DFT results

1. Li3Ag3Sn2 (Pmmm), Cd substituting for Li (next to 6 Ag, 2 Li and 4 Sn), 1 in 12: DFT-PBEsol unit cell dimension a 4.150 Å, lattice constant b 4.246 Å, unit-cell edge length c 8.025 Å, doped-site bond distance d_avg, averaged over the 12 nearest neighbours 2.964 Å, volume change per atom 1.201 %
2. PtIrO4 (P-3m1, No. 164): PBE+D3(BJ) unit cell dimension a 3.144 Å, unit-cell edge length c 8.365 Å
3. Zn2HgCd5Se8 (P3m1, No. 156), Sb incorporated on the Cd sublattice (site 5 of 5), 6.67% Sb: DFT-PBE unit cell dimension a 4.326 Å, unit-cell edge length c 28.46 Å, doped-site bond distance d_avg, averaged over the 4 nearest neighbours 2.820 Å, volume change per atom 1.559 %
4. W, (110)-oriented slab, about 11 Å thick: DFT-PBE unit cell dimension a 3.186 Å, lattice constant b 4.506 Å, average nearest-neighbor distance ⟨dNN⟩ 2.704 Å, out-of-plane distance between the outermost atoms 8.849 Å
5. Hf2S (P63/mmc, No. 194), Zr incorporated on the Hf sublattice, 1 in 16: DFT-PBE unit cell dimension a 3.387 Å, unit-cell edge length c 11.79 Å, doped-site bond distance d_avg, averaged over the 3 nearest neighbours 2.636 Å, volume change per atom 0.304 %
6. InGaAlSb3 (P3m1): DFT-PBEsol unit cell dimension a 4.434 Å, unit-cell edge length c 10.86 Å
7. InSc2YN4 (I-4m2, No. 119), Si incorporated on the N sublattice (next to 2 In, 3 Sc and 1 Y), 1 in 16: DFT-PBE unit cell dimension a 4.681 Å, unit-cell edge length c 9.901 Å, doped-site bond distance d_avg, averaged over the 6 nearest neighbours 2.598 Å, volume change per atom 6.121 %
8. beta-Si3N4 (P63/m), Ce substituting for Si, 1 in 12: DFT-PBE unit cell dimension a 7.854 Å, unit-cell edge length c 2.995 Å, doped-site bond distance d_avg, averaged over the 4 nearest neighbours 2.131 Å, volume change per atom 6.663 %
9. SnTaSe4 (P-3m1, No. 164), As incorporated on the Se sublattice (next to 3 Sn), 1 in 16: PBE+D3(BJ) unit cell dimension a 3.624 Å, unit-cell edge length c 12.19 Å, doped-site bond distance d_avg, averaged over the 3 nearest neighbours 2.671 Å, volume change per atom -0.528 %
10. ZB InAs, Ge incorporated on the As sublattice, 25% Ge: DFT-PBE unit cell dimension a 6.200 Å, doped-site bond distance d_avg, averaged over the 4 nearest neighbours 2.663 Å, volume change per atom 0.664 %
11. InYSSe2, two-dimensional crystal: DFT-PBEsol unit cell dimension a 3.978 Å, out-of-plane distance between the outermost atoms 6.278 Å
12. ZrSiC2 (P3m1, No. 156), P incorporated on the C sublattice (site 6 of 6), 1 in 18: DFT-PBEsol unit cell dimension a 3.330 Å, unit-cell edge length c 16.88 Å, doped-site bond distance d_avg, averaged over the 3 nearest neighbours 2.325 Å, volume change per atom 2.732 %